Simulation summary

We ran r2SCAN meta-GGA on BiWSbO6 (C2) and found that its r2SCAN phonon thermal conductivity in the a direction at 300 K from Boltzmann transport theory is 1.68 W/m-K, its r2SCAN lattice thermal conductivity κL in the b direction at 300 K from the phonon Boltzmann equation is 2.98 W/m-K, its phonon thermal conductivity along the c axis at 300 K from r2SCAN Boltzmann transport calculations is 3.67 W/m-K, its Λ at κ_cum/κL = 0.5 (r2SCAN phonon BTE, 300 K) is 5.8 nm, its average lattice thermal conductivity κL at 300 K without isotope scattering (Boltzmann transport equation, r2SCAN) is 2.78 W/m-K and its four-phonon scattering fraction for heat-carrying modes at 300 K from the Boltzmann transport equation with r2SCAN is 11.7 %.

We ran r2SCAN meta-GGA on alpha-CaAlF₅ and found that its r2SCAN phonon thermal conductivity in the a direction at 300 K from Boltzmann transport theory is 5.19 W/m-K, its r2SCAN lattice thermal conductivity κL in the b direction at 300 K from the phonon Boltzmann equation is 3.29 W/m-K, its phonon thermal conductivity along the c axis at 300 K from r2SCAN Boltzmann transport calculations is 5.71 W/m-K, its Λ at κ_cum/κL = 0.5 (r2SCAN phonon BTE, 300 K) is 7.4 nm, its average lattice thermal conductivity κL at 300 K without isotope scattering (Boltzmann transport equation, r2SCAN) is 4.69 W/m-K and its four-phonon scattering fraction for heat-carrying modes at 300 K from the Boltzmann transport equation with r2SCAN is 23.1 %.

When arsenopyrite-type RuSbTe is calculated with r2SCAN meta-GGA, the r2SCAN phonon thermal conductivity in the a direction at 300 K from Boltzmann transport theory is 17.50 W/m-K, the r2SCAN lattice thermal conductivity κL in the b direction at 300 K from the phonon Boltzmann equation is 17.89 W/m-K, the phonon thermal conductivity along the c axis at 300 K from r2SCAN Boltzmann transport calculations is 18.05 W/m-K, the Λ at κ_cum/κL = 0.5 (r2SCAN phonon BTE, 300 K) is 87.3 nm, the average lattice thermal conductivity κL at 300 K without isotope scattering (Boltzmann transport equation, r2SCAN) is 18.59 W/m-K and the four-phonon scattering fraction for heat-carrying modes at 300 K from the Boltzmann transport equation with r2SCAN is 3.1 %.

We ran r2SCAN meta-GGA on AlGeO₃ (#162) and found that its r2SCAN phonon thermal conductivity in the a direction at 300 K from Boltzmann transport theory is 50.53 W/m-K, its r2SCAN lattice thermal conductivity κL in the b direction at 300 K from the phonon Boltzmann equation is 50.53 W/m-K, its phonon thermal conductivity along the c axis at 300 K from r2SCAN Boltzmann transport calculations is 33.06 W/m-K, its Λ at κ_cum/κL = 0.5 (r2SCAN phonon BTE, 300 K) is 207.7 nm, its average lattice thermal conductivity κL at 300 K without isotope scattering (Boltzmann transport equation, r2SCAN) is 46.38 W/m-K and its four-phonon scattering fraction for heat-carrying modes at 300 K from the Boltzmann transport equation with r2SCAN is 2.0 %.

We ran r2SCAN meta-GGA on Al₅O₆(BO₃) (#36) and found that its r2SCAN phonon thermal conductivity in the a direction at 300 K from Boltzmann transport theory is 11.60 W/m-K, its r2SCAN lattice thermal conductivity κL in the b direction at 300 K from the phonon Boltzmann equation is 6.85 W/m-K, its phonon thermal conductivity along the c axis at 300 K from r2SCAN Boltzmann transport calculations is 9.26 W/m-K, its Λ at κ_cum/κL = 0.5 (r2SCAN phonon BTE, 300 K) is 72.5 nm, its average lattice thermal conductivity κL at 300 K without isotope scattering (Boltzmann transport equation, r2SCAN) is 9.26 W/m-K and its four-phonon scattering fraction for heat-carrying modes at 300 K from the Boltzmann transport equation with r2SCAN is 11.0 %. In the lab, it shows a thermal conductivity of 4.96 W/(m K) (ceramic, 298 K, 99% dense).

When Y2AlTe (Cmcm) is calculated with r2SCAN meta-GGA (remark: without scattering by electrons; metallic, and in good metals electrons carry most of the heat; the lattice part leaves out scattering by electrons, so may be too high), the r2SCAN phonon thermal conductivity in the a direction at 300 K from Boltzmann transport theory is 10.57 W/m-K, the r2SCAN lattice thermal conductivity κL in the b direction at 300 K from the phonon Boltzmann equation is 4.07 W/m-K, the phonon thermal conductivity along the c axis at 300 K from r2SCAN Boltzmann transport calculations is 10.62 W/m-K, the average lattice thermal conductivity κL at 300 K without isotope scattering (Boltzmann transport equation, r2SCAN) is 8.55 W/m-K and the r2SCAN Boltzmann-transport lattice thermal conductivity κl along the best-conducting direction at 300 K is 10.62 W/m-K.

When Bi3TeSe2 (P-3m1) is calculated with r2SCAN+rVV10 (remark: without scattering by electrons; metallic, and in good metals electrons carry most of the heat; the lattice part leaves out scattering by electrons, so may be too high), the r2SCAN phonon thermal conductivity in the a direction at 300 K from Boltzmann transport theory is 1.84 W/m-K, the r2SCAN lattice thermal conductivity κL in the b direction at 300 K from the phonon Boltzmann equation is 1.84 W/m-K, the phonon thermal conductivity along the c axis at 300 K from r2SCAN Boltzmann transport calculations is 0.38 W/m-K, the average lattice thermal conductivity κL at 300 K without isotope scattering (Boltzmann transport equation, r2SCAN) is 1.36 W/m-K and the r2SCAN Boltzmann-transport lattice thermal conductivity κl along the best-conducting direction at 300 K is 1.84 W/m-K.

When CsGaS₂-mC16 (#15) is calculated with r2SCAN meta-GGA, the r2SCAN phonon thermal conductivity in the a direction at 300 K from Boltzmann transport theory is 0.94 W/m-K, the r2SCAN lattice thermal conductivity κL in the b direction at 300 K from the phonon Boltzmann equation is 0.46 W/m-K, the phonon thermal conductivity along the c axis at 300 K from r2SCAN Boltzmann transport calculations is 3.57 W/m-K, the Λ at κ_cum/κL = 0.5 (r2SCAN phonon BTE, 300 K) is 8.8 nm, the average lattice thermal conductivity κL at 300 K without isotope scattering (Boltzmann transport equation, r2SCAN) is 1.55 W/m-K and the four-phonon scattering fraction for heat-carrying modes at 300 K from the Boltzmann transport equation with r2SCAN is 21.0 %.

We ran r2SCAN+rVV10 on Mg3In2Se6 (R3) and found that its r2SCAN phonon thermal conductivity in the a direction at 300 K from Boltzmann transport theory is 3.21 W/m-K, its r2SCAN lattice thermal conductivity κL in the b direction at 300 K from the phonon Boltzmann equation is 3.21 W/m-K, its phonon thermal conductivity along the c axis at 300 K from r2SCAN Boltzmann transport calculations is 3.88 W/m-K, its Λ at κ_cum/κL = 0.5 (r2SCAN phonon BTE, 300 K) is 80.7 nm, its average lattice thermal conductivity κL at 300 K without isotope scattering (Boltzmann transport equation, r2SCAN) is 3.48 W/m-K and its four-phonon scattering fraction for heat-carrying modes at 300 K from the Boltzmann transport equation with r2SCAN is 9.5 %.

We ran r2SCAN meta-GGA on Cd2SnSiP4 (I-4) and found that its r2SCAN phonon thermal conductivity in the a direction at 300 K from Boltzmann transport theory is 12.66 W/m-K, its r2SCAN lattice thermal conductivity κL in the b direction at 300 K from the phonon Boltzmann equation is 12.66 W/m-K, its phonon thermal conductivity along the c axis at 300 K from r2SCAN Boltzmann transport calculations is 11.05 W/m-K, its Λ at κ_cum/κL = 0.5 (r2SCAN phonon BTE, 300 K) is 418.9 nm, its average lattice thermal conductivity κL at 300 K without isotope scattering (Boltzmann transport equation, r2SCAN) is 12.47 W/m-K and its four-phonon scattering fraction for heat-carrying modes at 300 K from the Boltzmann transport equation with r2SCAN is 11.1 %.

We ran r2SCAN meta-GGA on Nd₃NTe₃ (#62) and found that its r2SCAN phonon thermal conductivity in the a direction at 300 K from Boltzmann transport theory is 0.92 W/m-K, its r2SCAN lattice thermal conductivity κL in the b direction at 300 K from the phonon Boltzmann equation is 2.18 W/m-K, its phonon thermal conductivity along the c axis at 300 K from r2SCAN Boltzmann transport calculations is 0.90 W/m-K, its Λ at κ_cum/κL = 0.5 (r2SCAN phonon BTE, 300 K) is 17.4 nm, its average lattice thermal conductivity κL at 300 K without isotope scattering (Boltzmann transport equation, r2SCAN) is 1.35 W/m-K and its four-phonon scattering fraction for heat-carrying modes at 300 K from the Boltzmann transport equation with r2SCAN is 5.2 %.

We ran r2SCAN meta-GGA on Zn2PbGeAs4 (I-4) (remark: without scattering by electrons) and found that its r2SCAN phonon thermal conductivity in the a direction at 300 K from Boltzmann transport theory is 9.88 W/m-K, its r2SCAN lattice thermal conductivity κL in the b direction at 300 K from the phonon Boltzmann equation is 9.88 W/m-K, its phonon thermal conductivity along the c axis at 300 K from r2SCAN Boltzmann transport calculations is 8.92 W/m-K, its average lattice thermal conductivity κL at 300 K without isotope scattering (Boltzmann transport equation, r2SCAN) is 9.66 W/m-K and its r2SCAN Boltzmann-transport lattice thermal conductivity κl along the best-conducting direction at 300 K is 9.88 W/m-K.

We ran r2SCAN meta-GGA on Mg₄HgS₅ (#160) and found that its r2SCAN phonon thermal conductivity in the a direction at 300 K from Boltzmann transport theory is 9.06 W/m-K, its r2SCAN lattice thermal conductivity κL in the b direction at 300 K from the phonon Boltzmann equation is 9.06 W/m-K, its phonon thermal conductivity along the c axis at 300 K from r2SCAN Boltzmann transport calculations is 1.19 W/m-K, its Λ at κ_cum/κL = 0.5 (r2SCAN phonon BTE, 300 K) is 19.7 nm, its average lattice thermal conductivity κL at 300 K without isotope scattering (Boltzmann transport equation, r2SCAN) is 6.67 W/m-K and its four-phonon scattering fraction for heat-carrying modes at 300 K from the Boltzmann transport equation with r2SCAN is 19.8 %.

When RbSbTeO₆ (#149) is calculated with r2SCAN meta-GGA, the r2SCAN phonon thermal conductivity in the a direction at 300 K from Boltzmann transport theory is 8.67 W/m-K, the r2SCAN lattice thermal conductivity κL in the b direction at 300 K from the phonon Boltzmann equation is 8.67 W/m-K, the phonon thermal conductivity along the c axis at 300 K from r2SCAN Boltzmann transport calculations is 1.17 W/m-K, the Λ at κ_cum/κL = 0.5 (r2SCAN phonon BTE, 300 K) is 15.5 nm, the average lattice thermal conductivity κL at 300 K without isotope scattering (Boltzmann transport equation, r2SCAN) is 6.26 W/m-K and the four-phonon scattering fraction for heat-carrying modes at 300 K from the Boltzmann transport equation with r2SCAN is 13.1 %.

When Ba3BiN (P63/mmc) is calculated with r2SCAN meta-GGA, the r2SCAN phonon thermal conductivity in the a direction at 300 K from Boltzmann transport theory is 0.72 W/m-K, the r2SCAN lattice thermal conductivity κL in the b direction at 300 K from the phonon Boltzmann equation is 0.72 W/m-K, the phonon thermal conductivity along the c axis at 300 K from r2SCAN Boltzmann transport calculations is 2.39 W/m-K, the Λ at κ_cum/κL = 0.5 (r2SCAN phonon BTE, 300 K) is 7.0 nm, the average lattice thermal conductivity κL at 300 K without isotope scattering (Boltzmann transport equation, r2SCAN) is 1.28 W/m-K and the four-phonon scattering fraction for heat-carrying modes at 300 K from the Boltzmann transport equation with r2SCAN is 15.1 %.

When SrGeSe₂ (#26) is calculated with r2SCAN meta-GGA, the r2SCAN phonon thermal conductivity in the a direction at 300 K from Boltzmann transport theory is 2.52 W/m-K, the r2SCAN lattice thermal conductivity κL in the b direction at 300 K from the phonon Boltzmann equation is 1.85 W/m-K, the phonon thermal conductivity along the c axis at 300 K from r2SCAN Boltzmann transport calculations is 1.27 W/m-K, the Λ at κ_cum/κL = 0.5 (r2SCAN phonon BTE, 300 K) is 11.0 nm, the average lattice thermal conductivity κL at 300 K without isotope scattering (Boltzmann transport equation, r2SCAN) is 1.91 W/m-K and the four-phonon scattering fraction for heat-carrying modes at 300 K from the Boltzmann transport equation with r2SCAN is 7.6 %.

When AgCuCdGeSe4 (I-4) is calculated with r2SCAN meta-GGA, the r2SCAN phonon thermal conductivity in the a direction at 300 K from Boltzmann transport theory is 1.35 W/m-K, the r2SCAN lattice thermal conductivity κL in the b direction at 300 K from the phonon Boltzmann equation is 1.35 W/m-K, the phonon thermal conductivity along the c axis at 300 K from r2SCAN Boltzmann transport calculations is 1.17 W/m-K, the Λ at κ_cum/κL = 0.5 (r2SCAN phonon BTE, 300 K) is 46.9 nm, the average lattice thermal conductivity κL at 300 K without isotope scattering (Boltzmann transport equation, r2SCAN) is 1.30 W/m-K and the four-phonon scattering fraction for heat-carrying modes at 300 K from the Boltzmann transport equation with r2SCAN is 25.3 %.

We ran r2SCAN meta-GGA on Zn3BeO4 (I-42m) and found that its r2SCAN phonon thermal conductivity in the a direction at 300 K from Boltzmann transport theory is 23.68 W/m-K, its r2SCAN lattice thermal conductivity κL in the b direction at 300 K from the phonon Boltzmann equation is 23.68 W/m-K, its phonon thermal conductivity along the c axis at 300 K from r2SCAN Boltzmann transport calculations is 21.60 W/m-K, its Λ at κ_cum/κL = 0.5 (r2SCAN phonon BTE, 300 K) is 119.1 nm, its average lattice thermal conductivity κL at 300 K without isotope scattering (Boltzmann transport equation, r2SCAN) is 24.75 W/m-K and its four-phonon scattering fraction for heat-carrying modes at 300 K from the Boltzmann transport equation with r2SCAN is 6.5 %.

When Cd₄ZnSe₅ (#160) is calculated with r2SCAN+rVV10, the r2SCAN phonon thermal conductivity in the a direction at 300 K from Boltzmann transport theory is 4.10 W/m-K, the r2SCAN lattice thermal conductivity κL in the b direction at 300 K from the phonon Boltzmann equation is 4.10 W/m-K, the phonon thermal conductivity along the c axis at 300 K from r2SCAN Boltzmann transport calculations is 3.70 W/m-K, the Λ at κ_cum/κL = 0.5 (r2SCAN phonon BTE, 300 K) is 87.7 nm, the average lattice thermal conductivity κL at 300 K without isotope scattering (Boltzmann transport equation, r2SCAN) is 4.03 W/m-K and the four-phonon scattering fraction for heat-carrying modes at 300 K from the Boltzmann transport equation with r2SCAN is 32.8 %.

We ran r2SCAN meta-GGA on LaNb₃O₉ (#11) and found that its r2SCAN phonon thermal conductivity in the a direction at 300 K from Boltzmann transport theory is 1.39 W/m-K, its r2SCAN lattice thermal conductivity κL in the b direction at 300 K from the phonon Boltzmann equation is 2.06 W/m-K, its phonon thermal conductivity along the c axis at 300 K from r2SCAN Boltzmann transport calculations is 1.47 W/m-K, its Λ at κ_cum/κL = 0.5 (r2SCAN phonon BTE, 300 K) is 4.5 nm, its average lattice thermal conductivity κL at 300 K without isotope scattering (Boltzmann transport equation, r2SCAN) is 1.62 W/m-K and its four-phonon scattering fraction for heat-carrying modes at 300 K from the Boltzmann transport equation with r2SCAN is 15.4 %.

When Er2AlS (Cmcm) is calculated with r2SCAN meta-GGA (remark: without scattering by electrons; metallic, and in good metals electrons carry most of the heat; the lattice part leaves out scattering by electrons, so may be too high), the r2SCAN phonon thermal conductivity in the a direction at 300 K from Boltzmann transport theory is 8.75 W/m-K, the r2SCAN lattice thermal conductivity κL in the b direction at 300 K from the phonon Boltzmann equation is 5.85 W/m-K, the phonon thermal conductivity along the c axis at 300 K from r2SCAN Boltzmann transport calculations is 10.15 W/m-K, the average lattice thermal conductivity κL at 300 K without isotope scattering (Boltzmann transport equation, r2SCAN) is 8.37 W/m-K and the r2SCAN Boltzmann-transport lattice thermal conductivity κl along the best-conducting direction at 300 K is 10.15 W/m-K.

When HoWB₄ (#55) is calculated with r2SCAN meta-GGA, the r2SCAN phonon thermal conductivity in the a direction at 300 K from Boltzmann transport theory is 37.56 W/m-K, the r2SCAN lattice thermal conductivity κL in the b direction at 300 K from the phonon Boltzmann equation is 33.25 W/m-K, the phonon thermal conductivity along the c axis at 300 K from r2SCAN Boltzmann transport calculations is 45.66 W/m-K, the Λ at κ_cum/κL = 0.5 (r2SCAN phonon BTE, 300 K) is 247.9 nm, the average lattice thermal conductivity κL at 300 K without isotope scattering (Boltzmann transport equation, r2SCAN) is 40.65 W/m-K and the four-phonon scattering fraction for heat-carrying modes at 300 K from the Boltzmann transport equation with r2SCAN is 2.6 %.

We ran r2SCAN+rVV10 on CaV2O6 (C2/m) and found that its r2SCAN phonon thermal conductivity in the a direction at 300 K from Boltzmann transport theory is 1.82 W/m-K, its r2SCAN lattice thermal conductivity κL in the b direction at 300 K from the phonon Boltzmann equation is 5.95 W/m-K, its phonon thermal conductivity along the c axis at 300 K from r2SCAN Boltzmann transport calculations is 3.06 W/m-K, its Λ at κ_cum/κL = 0.5 (r2SCAN phonon BTE, 300 K) is 3.7 nm, its average lattice thermal conductivity κL at 300 K without isotope scattering (Boltzmann transport equation, r2SCAN) is 3.60 W/m-K and its four-phonon scattering fraction for heat-carrying modes at 300 K from the Boltzmann transport equation with r2SCAN is 21.3 %.

When CdZnTeS (#160) is calculated with r2SCAN+rVV10, the r2SCAN phonon thermal conductivity in the a direction at 300 K from Boltzmann transport theory is 11.26 W/m-K, the r2SCAN lattice thermal conductivity κL in the b direction at 300 K from the phonon Boltzmann equation is 11.26 W/m-K, the phonon thermal conductivity along the c axis at 300 K from r2SCAN Boltzmann transport calculations is 8.01 W/m-K, the Λ at κ_cum/κL = 0.5 (r2SCAN phonon BTE, 300 K) is 122.6 nm, the average lattice thermal conductivity κL at 300 K without isotope scattering (Boltzmann transport equation, r2SCAN) is 10.57 W/m-K and the four-phonon scattering fraction for heat-carrying modes at 300 K from the Boltzmann transport equation with r2SCAN is 24.7 %.